Within r²SCAN+rVV10, the removal of one surface atom as SiCl4(g) on β-Si₃N₄(0001) terminated with 6.0 NH₂ and 6.0 NH per nm², at an adsorbed HCl coverage of 5.3 per nm² (1.50 nm² supercell) (remark: not checked against measurements; an upper bound) is found to have a lowest removal energy found among the sites, with any ligands supplied by the surface of 6.82 eV. Within harmonic transition-state theory on RPBE//rev-vdW-DF2, the reaction Ti(CH3)Cl3* → TiCl3* + CH3* on Si-terminated C54-TiSi2(111) precovered with 10.3 Cl per nm² (1.36 nm² cell) (remark: the surface itself rearranges; the layer rearranges into a lower form than its reference; it may split as it lands; the layer has a lower arrangement that the search missed; counts from the reactant's rearranged layer; may include a further rebuilding of the surface; may be too fast, as any rise to the separated fragments isn't counted; the reactant is unbound in this method, so this means little) is found to have a 200 °C forward rate constant, log10(k/s⁻¹) of -2.1, a 300 °C forward rate constant, log10(k/s⁻¹) of 0.3 and a 400 °C forward rate constant, log10(k/s⁻¹) of 2.0.